Simulation summary

the gas-phase protolysis Co(EtCp)2 + HI → Co(EtCp)I + EtCpH (EtCpH: 1-ethylcyclopentadiene) was studied in r²SCAN-D4//ωB97X-D3(BJ) (remark: the same calculation in ωB97M-V missed its lab check on transition metals' reaction enthalpies), where its ΔH of reaction at 298 K equals 25.6 kJ mol⁻¹.

a Ge monovacancy near the interface between HfO₂ and Ge(001) (3.2 Å into the Ge from interface 1, upper (001) face of Ge against HfO₂, site bonded to 4 Ge, EF at the Ge VBM, vs. Ge) was studied in HSE06 hybrid DFT (remark: one site in one model; includes a wider rearrangement of the stack; an unsure charge correction; not checked against measurements), where its E_f (q = +4) equals 0.01 eV, its E_f (q = +3) equals -0.14 eV, its E_f (q = +2) equals -0.16 eV and its E_f (q = +1) equals 0.40 eV.